Computed values

Task: estimate the r2SCAN+rVV10 on rescaled rev-vdW-DF2 geometries result for H in place of one Si atom 5.6 Å below the Si-terminated ZrSi2(021) surface (axes c < a < b, H sits at the side of the vacancy, whose formation is included) (remark: the same calculation in rev-vdW-DF2 missed its lab check on pure metals).
Answer: H-for-Si substitution energy vs. ½ H2(g) and bulk Si 1.52 eV

Task: estimate the HSE06 ΔSCF on r2SCAN geometries result for an O atom (of a hydroxyl; neighbours Ga at 1.96 Å (which has 5 O), Ga at 2.22 Å (5 O), In at 2.29 Å (4 O); H at 0.972 Å; 0.97 Å from the defect) at interstitial H (charge -1; as a hydroxyl; nearest metals Ga at 2.5 Å, Ga at 2.5 Å, Ga at 2.8 Å, In at 2.8 Å and In at 3.0 Å) in amorphous oxide with a metal composition of In:Ga:Zn = 1:2:1 (remark: a learned potential made the glass; it may ionize in a larger cell; metals trap two of the electrons, and in HSE06 such forms are almost never as stable as charge +1; includes a lasting rearrangement of the glass; without the cell's charged background, about 0.2 eV higher per unit of positive charge).
Answer: oxygen 1s core-level binding energy minus its mean value in the film without defects 1.63 eV

Task: estimate the r2SCAN+rVV10 on rev-vdW-DF2 geometries result for an ordered monolayer of the amine C6H7N (R-NH2 → RNH2*, R = phenyl) on adsorbate-free Au(111) surface (remark: not checked against measurements; without the herringbone reconstruction; a small difference, which magnifies errors; at one density or more, no molecule is bonded to the surface; at one density or more, not every molecule is bonded to the surface).
Answer: ΔE_rxn per additional molecule for a coverage change from 3.92 to 4.58 nm⁻² (exothermic if negative) 0.1 eV

Task: estimate the HSE06 hybrid DFT result for V_Si near the interface of coherently strained Si on Si0.75Ge0.25(001) (in the Si0.75Ge0.25, 7.6 Å away from interface 1, site bonded to 1 germanium and 3 silicon atoms) (remark: one site in one model; one charge is only metastable; this method missed its lab check).
Answer: (+2/+1) charge transition level above the VBM of Si0.75Ge0.25 -0.12 eV, E_CBM(Si0.75Ge0.25) − ε(+2/+1) 1.13 eV, Et − Ev (+2/+1), Si 0.04 eV and (+2/+1) charge transition level below the CBM of Si 0.94 eV

Task: estimate the r2SCAN meta-GGA result for Ru_i in Zn4SeS3 (No. 215) (atomically ordered alloy) (remark: the spin is unsure; a lower state may be missing).
Answer: m_loc(Ru), q = -1, PAW-sphere projection 0.78 μB

Q: What does HSE06 hybrid DFT give for the Be_Ga–Zr_Ga complex in beta-gallium sesquioxide (charge +1, spin 1/2, on the Ga site with 4 O at a mean 1.84 Å and the Ga site with 6 O at a mean 2.00 Å, about C1 symmetry, nucleus: Ga with 6 O at 1.91 to 2.11 Å, 2.11 Å from the atom with the most spin) (remark: the isotropic part lacks core polarization)?
A: The smallest-magnitude principal value of the ⁶⁹Ga hyperfine tensor is -44.4 MHz, the ⁶⁹Ga A-tensor eigenvalue of intermediate magnitude is -44.7 MHz and the largest-magnitude principal value of the ⁶⁹Ga hyperfine tensor is -46.9 MHz.

Task: estimate the rev-vdW-DF2 result for NH3* → NH2* + H* on Mo(321) precovered with 1.2 C6H6/nm² (lateral cell area: 1.67 nm²).
Answer: dTS(N-H), breaking bond 1.36 Å, magnitude of the imaginary frequency at the transition state in the rigid-slab approximation 1243 cm-1, Bader charge on the adsorbate in the transition state (net) -0.30 e and zero-point energy contribution to the forward activation barrier -0.16 eV

Q: What does HSE06 on r2SCAN geometries give for an O atom (bonded to 1 Ga and 3 Zn; 3.04 Å from the defect) at an O vacancy (charge 0; the missing O was bonded to 1 Ga and 2 Zn; nearest metals Zn at 1.4 Å, Ga at 1.7 Å, Zn at 1.9 Å, Ga at 3.1 Å and Ga at 3.4 Å) in non-crystalline Ga-Zn oxide of metal composition Ga:Zn = 1:1 (remark: such values missed their lab check; a learned potential made the glass)?
A: The ¹⁷O NMR quadrupolar coupling parameter C_Q is 3.12 MHz.

Task: estimate the r2SCAN meta-GGA result for an extra O atom in amorphous Ta39Al14N47 (in one cell, at the highest saddle of the easiest endless path, with nearby atoms Ta 2.01, Ta 2.04, Al 2.19 Å away, without zero-point energy) (remark: not checked against measurements; an unconverged hop may be higher; for H in metallic glasses such barriers are mostly above the measured ones; a learned potential made the glass).
Answer: permeation activation energy (per atom, referenced to gas-phase triplet O2) -2.36 eV

Q: What does PW6B95-D3(BJ)//ωB97X-D3(BJ) give for the vapor-phase conversion of RhH(CO)3 into RhH2F(CO)3 via HF oxidative addition (remark: the same calculation in ωB97M-V missed its lab check on activation energies)?
A: The 298 K activation enthalpy for the singlet channel measured from the separated-reactant asymptote is 143.4 kJ/mol.

Task: estimate the HSE06 on r2SCAN geometries result for an O atom (bonded to 1 In and 2 Ga; 3.05 Å from the defect) at an O vacancy with one H 2.5 Å away (charge -1; as H on metal; the missing O was bonded to 2 In and 2 Zn; the metals nearest to the vacant site are In at 1.7 Å, Zn at 1.8 Å, In at 2.1 Å, Zn at 2.3 Å and Ga at 3.4 Å) in amorphous InGaZnO4 of low density (5.24 g/cm³) (remark: such values missed their lab check; a learned potential made the glass; it may ionize in a larger cell; metals trap two of the electrons, and in HSE06 such forms are almost never as stable as charge +1).
Answer: ¹⁷O NMR quadrupolar coupling parameter C_Q 5.22 MHz

Q: What does r2SCAN meta-GGA give for an In atom (with a share of the trapped electrons; neighbours O at 2.13, 2.16, 2.24 and 2.28 Å; nearest metal Zn at 2.85 Å; 1.81 Å from the defect) at an O vacancy (charge 0; the missing O was bonded to 3 In and 1 Zn; nearest metals In at 1.8 Å, Zn at 2.1 Å, In at 2.3 Å, In at 2.3 Å and Ga at 3.3 Å) in amorphous oxide with a metal composition of In:Ga:Zn = 2:1:1 (remark: not checked against measurements; a learned potential made the glass; with the core hole its sign may differ)?
A: The In 1s XPS binding energy shift (initial-state approximation) referenced to the mean of all In sites in the defect-free film is 0.29 eV and the change in the atom's initial-state In 1s binding energy on introducing the defect is 0.92 eV.

Task: estimate the HISS result for an O vacancy with added N near the interface of amorphous Al2O3 on amorphous InGaZn4O7 (2.2 Å into the amorphous InGaZn4O7 from interface 1) (remark: one site in one model; shallow levels aren't counted; the defect moves or rebonds away from this site; includes a wider rearrangement of the stack; a more oxidized form may be more stable).
Answer: equilibrium charge state for EF = E_VBM of a-InGaZn4O7 5 e

Q: What does r2SCAN on HSE06 geometries give for the Al_Si–S_O complex in low quartz (silicon(IV) oxide) (charge +2, spin 1/2, about C1 symmetry, nucleus: Si with 3 O at 1.58 to 1.59 Å and 1 S at 2.35 Å, 2.35 Å from the atom with the most spin)?
A: The local spin population from Voronoi analysis is -0.003 electrons.

Q: What does r2SCAN-D4//ωB97X-D3(BJ) give for the gas-phase abstraction In(CH3)3 + O → In(CH2)(CH3)2 + OH?
A: The reaction enthalpy ΔHr (298 K) is -33.3 kJ/mol.

Task: estimate the B3LYP-D4/C-PCM result for the second transition state in the aqueous cleavage of the Si-N bond of Si(NHSiH3)(NH2)2-NH2 (a cluster model of silicon nitride) by two HF (3 further explicit waters, etchant at 1 mol/L, its parts already together, associative path; at this point: 2 H transfers).
Answer: r(Si–N_leaving) 1.752 Å and magnitude of the unstable-mode frequency 610 cm-1

Q: What does r2SCAN meta-GGA give for an O vacancy with one H 3.0 Å away (charge 0; as H on metal; the missing O was bonded to 2 In and 2 Zn; the metals nearest to the vacant site are In at 1.8 Å, Zn at 2.1 Å, Zn at 2.1 Å, Zn at 2.5 Å and Zn at 3.4 Å) in amorphous oxide with a metal composition of In:Ga:Zn = 2:1:3 (remark: not checked against measurements; a learned potential made the glass; the structure isn't a minimum in HSE06; this form is never the stable one in HSE06)?
A: The rms width of the whole ESR spectrum from In, Ga and H hyperfine coupling is 311.4 mT, the square root of the second central moment of the full EPR spectrum due to In, Ga and H hyperfine interactions without the nucleus contributing most is 11.2 mT and the spin delocalization (participation ratio, fraction of the ~160-atom cell) is 0.058.

Q: What does HSE06 at r2SCAN's lattice give for S on N's site in β-Si3N4 (P63/m) (charge -3, C1 but nearly Cs symmetry, atom: the defect's S, with 2 Si and 1 N as neighbours)?
A: The Einstein wavenumber ν̃_E in the stiffest direction with the remaining atoms held fixed is 411 cm-1.

Q: What does LAK ΔSCF on r2SCAN geometries give for an O atom (neighbours Zn at 2.04 Å (which has 5 O), Zn at 2.07 Å (4 O), In at 2.08 Å (5 O), Zn at 2.15 Å (4 O); 2.41 Å from the defect) at an O vacancy (charge +2; the missing O was bonded to 1 In and 3 Zn; nearest metals Zn at 2.2 Å, Zn at 2.2 Å, Zn at 2.3 Å, In at 2.4 Å and Zn at 3.0 Å) in amorphous In-Ga-Zn oxide (In:Ga:Zn = 1:3:6) (remark: not checked against measurements; a learned potential made the glass; includes a lasting rearrangement of the glass; without the cell's charged background, about 0.2 eV higher per unit of positive charge)?
A: The oxygen 1s core-level binding energy minus its mean value in the film without defects is 0.03 eV.

Q: What does DD-PBE0 on HSE06 geometries give for the Ca_Al–v_N complex in 2H-aluminium nitride (charge +1, spin 1/2, about Cs symmetry, nucleus: N with 4 Al at 1.85 to 1.91 Å, 1.85 Å from the atom with the most spin, mean of 2 alike)?
A: The isotropic part of the nitrogen-14 hyperfine tensor is 7.96 MHz, the dipolar hyperfine coupling T of ¹⁴N (A∥ = A_iso + 2T) is 1.90 MHz, the ¹⁴N NQCC is 0.44 MHz and the local spin population from Voronoi analysis is 0.037 electrons.

Q: What does RPBE//rev-vdW-DF2 give for the reaction Al(CH3CH(CH2)CH3)(acac)* → Al(acac)* + CH3CH(CH2)CH3* on Al-terminated Ni2Al3(10-11) (acac: acetylacetonate) (remark: this method puts whole depositions too far uphill)?
A: The surface reaction energy ΔE, each adsorbate in its own cell is 0.22 eV.

Q: What does HSE06-D3//r2SCAN+rVV10 give for EtSH adsorbed on fluorinated monoclinic ZrO2(001), with 7.5 bridging F per nm² (coverage 0.93 per nm², intact) (remark: not checked against measurements)?
A: The adsorption energy (negative if bound) is -1.21 eV.

Q: What does rev-vdW-DF2 give for the reaction C2* → 2 C* on Ru/Si-terminated CsCl-type RuSi(110) precovered with 12.3 Si per nm² (lateral cell area: 0.97 nm²) (remark: this method missed its lab check on clean surfaces' barriers; the saddle has no imaginary mode on a rigid slab; the clean surface's value is doubtful)?
A: The ETS(covered) − ETS(clean), both relative to the gas phase is -0.29 eV.

Task: estimate the RPBE on rescaled r2SCAN geometries result for an unsupported 0.66-nm-thick nanosheet with (110) faces, made of Os2Al3 (No. 139) (3-layer slab at 300 K, current in the [1-10] direction) (remark: not checked against measurements).
Answer: G_ball/W 6.76 G₀/nm, ballistic conductance per unit area 0.786 ×10¹⁵ S/m², specific ballistic conductance (G/A) divided by its bulk value 1.41 and CRTA conductivity divided by the bulk value at identical τ 0.836